MnFe₃ (space group P4/mmm, tetragonal) was studied in BLYP, where its magnetic moment equals 1.80 Bohr magnetons per atom.

Fe₄Pt₆CoNi (space group P4/mmm, tetragonal) (1/1 superlattice) was studied in r2SCAN+rVV10 (remark: doubtful: it includes the strain energy of another functional's geometry), where its formation energy per atom equals -0.26 eV per atom.

Within BEEF-vdW, CrFeIrPt (space group Pmm2, orthorhombic) (2/2 superlattice) (remark: not the ground state; doubtful: it includes the strain energy of another functional's geometry) is found to have a formation energy per atom of -0.03 eV per atom.

Within GGA-PBEsol, PtAlIn (space group P4/mmm) (2 + 2 superlattice) is found to have a formation energy per atom of -0.66 eV per atom.

Within GGA-PBEsol, Au₄TiCu (space group Amm2, orthorhombic) (1/1 superlattice) is found to have a mass density of 15.67 g/cc, an average nearest-neighbor distance ⟨dNN⟩ of 2.773 Å, a unit-cell edge length a of 3.965 Å, a cell length b of 3.962 Å, a lattice constant c of 12.13 Å and an average distance from Cu to its 12 nearest neighbors of 2.812 Å.

Within LAK, TaNbAs4 (space group P2/m) (1 + 1 superlattice) is found to have an atomic volume of 18.7 Å3/atom.

Within SevenNet-l3i5 (machine-learned potential), VAu2 (space group Immm) (remark: doubtful: it relaxed to a cell whose proportions differ from the given one's by over 8%) is found to have a formation energy per atom of 0.01 eV per atom.

Within DFT-LDA, Co4Ag2AlSn (space group P4/mmm) (1 + 1 superlattice) is found to have a N(E) within ~0.4 eV of EF of 1.011 states/eV per atom, a DOS spin polarization near EF of -35.72 % and a maximum atom-resolved spin moment of 0.651 μB.

Within HSEsol, CrMoP2 (space group P-3m1) (3 + 3 superlattice) is found to have a calculated band gap of 0.00 eV.

MgCdSe2 (space group P4/mmm) was studied in HSE, where its calculated band gap equals 0.41 eV.

Within GGA-PBEsol, BaSr₂TeSe₂ (space group Cc, monoclinic) is found to have a harmonic mean of the directional hole effective masses of 0.401 m₀.

Within HSE12, CaLaTe₂ (space group P4/mmm, tetragonal) is found to have a calculated band gap of 0.00 eV.

CaUSi₄ (space group I4̄m2, tetragonal) (1/1 superlattice) was studied in r²SCAN (remark: doubtful: it relaxed to a cell whose proportions differ from the given one's by over 8%), where its atomic volume equals 19.6 Å3/atom.

NiPtCu₆ (space group I4mm, tetragonal) (1/1 superlattice) was studied in r²SCAN, where its mass density equals 11.11 g/cc, its average nearest-neighbor distance ⟨dNN⟩ equals 2.514 Å, its unit-cell edge length a equals 3.671 Å, its lattice constant c equals 14.09 Å, its average distance from Pt to its 12 nearest neighbors equals 2.599 Å and its average distance from Ni to its 12 nearest neighbors equals 2.524 Å.

TaRhCuPt₃ (space group R3m, rhombohedral) was studied in OFR2 (remark: doubtful: it includes the strain energy of another functional's geometry), where its formation energy per atom equals -0.22 eV per atom.

Within AM05, Ga2Se2Te (space group I41md) (remark: doubtful) is found to have an electron band mass of 0.39 m₀.

SrCaAu₂Bi₂ (space group P3m1, trigonal) (2/2 superlattice) was studied in SevenNet-0 (machine-learned potential), where its formation energy per atom equals -0.72 eV per atom.

HfPdRuCu (space group P4/mmm) (1 + 1 superlattice) was studied in r2SCAN+rVV10, where its N(E) within ~0.4 eV of EF equals 0.568 states/eV per atom.

Within GGA-PBEsol, CaHgGe (space group P6₃/mmc, hexagonal) is found to have a formation energy per atom of -0.51 eV per atom.

Within HSE, MgPtGa (space group P6₃/mmc, hexagonal) (remark: doubtful: it includes the strain energy of another functional's geometry) is found to have a formation energy per atom of -0.79 eV per atom.

Within GGA-PBEsol, Cs₂LaScCd₂S₆ (space group Amm2, orthorhombic) (2/2 superlattice) is found to have an atomic volume of 27.9 Å3/atom.

Within DFT-LDA, TaFe₂Pt (space group P4/mmm, tetragonal) is found to have a calculated band gap of 0.00 eV.

Within MACE-MPA-0 (machine-learned potential), cubic perovskite BaZrO₃ is found to have a formation energy per atom of -3.38 eV per atom. Measurements on BaZrO3 (Pm-3m) find a formation enthalpy of -423.2 kcal/mol (298 K).

Within r2SCAN+D3(BJ), GeSe₂ (space group I4̄2d, tetragonal) (remark: doubtful: it includes the strain energy of another functional's geometry) is found to have a formation energy per atom of -0.30 eV per atom. Experiment gives GeSe2 (phase not stated) a formation enthalpy of -93.2 kJ/mol (298.15 K).